First-principles data

With r²SCAN+rVV10, we obtain for MoO2Cl2 adsorbed on a full inhibitor layer of aniline (bound by aniline → C6H6N* + H*; 1.7 per nm²), less one molecule per cell, on adsorbate-free amorphous HfO₂ (cell footprint 1.19 nm²) (remark: one patch of a glass that a learned potential made; the reference layer relaxed to a lower form) a shortest distance from the molecule's Cl to the surface's Hf of 3.06 Å, a shortest distance from the molecule's Mo to the surface's O of 2.06 Å, a shortest distance from the molecule's O to the surface's Hf of 1.96 Å, a height of the precursor's Mo above the undisturbed layer's top heavy atom of -1.2 Å and a net Bader charge of the adsorbed molecule of -0.78 e.
Calculations on the reaction C5H14NSi* → CH2* + C4H12NSi* at a full inhibitor layer of (dimethylamino)trimethylsilane (bound by SiMe3(NMe2) → SiC5H14N* + ½ H2; 2.0 per nm²) on bare Cu(100) (1.01 nm² cell) with transition-state theory on rev-vdW-DF2//r²SCAN+rVV10 (remark: r2SCAN+rVV10 missed its lab check on layers' densities and losses; an unconfirmed saddle; with estimated vibrations) yield a Arrhenius activation energy of the forward reaction (250 °C) of 1.04 eV, a log10 of the rate constant of the forward reaction in s⁻¹ (250 °C) of 3.5 and a log10 of the forward rate per site in s⁻¹, ignoring the reverse reaction (250 °C) of 3.4.
With transition-state theory on optB88-vdW//r²SCAN+rVV10, we obtain for the reaction Hf(NMe2)4 → C8H23HfN4* + H* (by C-H scission; Hf(NMe2)4 = tetrakis(dimethylamido)hafnium) at a full inhibitor layer of aniline (bound by aniline → C6H6N* + ½ H2; 3.3 per nm²) on clean (101̄0) facet of Ru (lateral cell area 0.92 nm², under 10 Pa of gas) (remark: not checked against measurements; an unconfirmed saddle; assumes that the H is carried off; crowded by its periodic images; its electronic state is in doubt; r2SCAN+rVV10's magnetism here may be an artefact; the inhibitors move aside, over an unknown barrier; with estimated vibrations) a log10 of the net rate per site in s⁻¹, ignoring competing reactions (150 °C) of -14.7, a log10 of the net rate per site in s⁻¹, ignoring competing reactions (250 °C) of -13.2 and a log10 of the net rate per site in s⁻¹, ignoring competing reactions (350 °C) of -12.2.
Calculations on the reaction [C8H17O3P]H* + Hf(NMe2)4 → [C8H17O3P]Hf(NMe2)3* + HNMe2 (Hf(NMe2)4 = tetrakis(dimethylamido)hafnium) at a full inhibitor layer of octylphosphonic acid (bound by OctPO3H2 + NH2* → PC8H18O3* + NH3; 4.3 per nm²), less one molecule per cell, on non-crystalline Si₃N₄ with 4.3 surface NH₂ and 4.3 surface NH per square nanometer (lateral cell area 1.16 nm², under 10 Pa of gas) with transition-state theory on optB88-vdW//r²SCAN+rVV10 (remark: not checked against measurements; from a constrained structure, not a true saddle; its edge-sharing tetrahedra may be unusually reactive; one patch of a glass that a learned potential made; the reference layer relaxed to a lower form; the slab has a lower form; with estimated vibrations) yield a Arrhenius activation energy of the reaction from the adsorbed state (250 °C) of 1.14 eV, a log10 of the rate constant of the reaction from the adsorbed state in s⁻¹ (250 °C) of -2.5, a log10 of the reverse rate constant in s⁻¹ (250 °C) of 4.8 and a log10 of the reaction probability per collision (250 °C) of -13.7.
Calculations on the reaction WOCl4 → WOCl3* + Cl* at a full inhibitor layer of aniline (bound by aniline → C6H6N* + ½ H2; 2.7 per nm²), less one molecule per cell, on bare W(110) (1.48 nm² cell) with rev-vdW-DF2//r²SCAN+rVV10 (remark: not checked against measurements) yield a reaction energy (from the separated reactants to the adsorbed products) of -4.61 eV.
Calculations on H2O adsorbed on a full inhibitor layer of trimethoxy(phenyl)silane (bound by SiPh(OMe)3 + H* → SiC8H11O2* + CH4O; 2.1 per nm²) on amorphous SiO2 with 4.1 OH per nm² (1.45 nm² cell) with HSE06-D3(BJ)//r²SCAN+rVV10 (remark: r2SCAN+rVV10 missed its lab check on layers' densities and losses; one patch of a glass that a learned potential made; the slab has a lower form) yield a molecular adsorption energy (negative if bound) of -0.64 eV.
Calculations on the reaction [C2H6N]* + Mo(cht)(CO)3 → [C2H6N]Mo(cht)(CO)2* + CO (Mo(cht)(CO)3 = tricarbonyl(cycloheptatriene)molybdenum) at a full inhibitor layer of bis(dimethylamino)dimethylsilane (bound by SiMe2(NMe2)2 → SiC4H12N* + C2H6N*; 1.1 per nm²), less one molecule per cell, on bare TiN(100) slab (cell footprint 1.78 nm²) with r²SCAN+rVV10 (remark: not checked against measurements; other bonds change too) yield a reaction energy (from the separated reactants to the adsorbed products) of -0.43 eV and a reaction energy (from the separated reactants to the separated products) of 0.56 eV.
Calculations on the reaction C4H9S* → C4H9* + S* at a full inhibitor layer of butanethiol (bound by BuSH + OH* → C4H9S* + H2O; 3.8 per nm²) on disordered RuO₂ layer on Ru(0001), with 3.8 OH per nm² (a model of ruthenium's native oxide) (cell footprint 1.57 nm²) with r²SCAN+rVV10 (remark: its electronic state is in doubt; one patch of a glass that a learned potential made) yield a S-C distance at the transition state (a bond that the reaction breaks) of 2.47 Å and a lower bound on the transition state's imaginary frequency of 286 cm-1.
Calculations on MoO2Cl2 adsorbed on a full inhibitor layer of aniline (bound by aniline + OH* → C6H6N* + H2O; 4.9 per nm²), less one molecule per cell, on hydroxylated wurtzite ZnO(0001), with 5.6 bridging OH per nm² (1.44 nm² cell) with HSE06-D3(BJ)//r²SCAN+rVV10 (remark: not checked against measurements; includes a rearrangement of the surface; the polar slab has an unscreened field) yield a molecular adsorption energy (negative if bound) of -0.82 eV.
Calculations on the reaction O-H* + MoO2Cl2 → O-MoO2Cl* + HCl at a full inhibitor layer of ethanol (bound by EtOH + OH* → C2H5O* + H2O; 3.4 per nm²) on Mo native oxide, modeled as a-MoO₃ with 4.1 OH/nm² (lateral cell area 1.46 nm², under 10 Pa of gas) with transition-state theory on rev-vdW-DF2//r²SCAN+rVV10 (remark: not checked against measurements; from a constrained structure, not a true saddle; one patch of a glass that a learned potential made; with estimated vibrations) yield a log10 of the rate constant of the reaction from the adsorbed state in s⁻¹ (400 °C) of 6.6.
With transition-state theory on rev-vdW-DF2//r²SCAN+rVV10, we obtain for the reaction Ru(C5H5)* + H2 → RuH(C5H5)* + H* (with that H on an atom that held the fragment) on amorphous WO3 with 4.1 OH per nm² (a model of tungsten's native oxide), carrying the product of O-H* + RuCp2 → O-Ru(C5H5)* + CpH (lateral cell area 1.46 nm², under 10 Pa of gas) (remark: not checked against measurements; one patch of a glass that a learned potential made; the path was followed in a higher electronic state; the precursor's own reaction is doubtful) a log10 of the rate constant of the reaction from the adsorbed state in s⁻¹ (250 °C) of -0.8.
With rev-vdW-DF2//r²SCAN+rVV10, we obtain for the reaction MoCl5 → MoCl4* + Cl* at a full inhibitor layer of hexanethiol (bound by HexSH → C6H13S* + ½ H2; 5.9 per nm²) on clean (110) facet of Mo (cell footprint 1.54 nm²) (remark: not checked against measurements; the inhibitors move aside, over an unknown barrier; the top may be a constrained point on the way into the layer) a transition-state energy (relative to the separated reactants) of 1.60 eV.
Calculations on the reaction Hf(NMe2)4 → Hf(NMe2)3* + NMe2* (Hf(NMe2)4 = tetrakis(dimethylamido)hafnium) on clean (111) facet of Ir (lateral cell area 1.02 nm², under 10 Pa of gas) with transition-state theory on optB88-vdW//r²SCAN+rVV10 (remark: r2SCAN+rVV10 missed its lab check on sticking probabilities; crowded by its periodic images; the saddle may be that of another motion; with estimated vibrations) yield a log10 of the rate constant of the reaction from the adsorbed state in s⁻¹ (250 °C) of 6.4.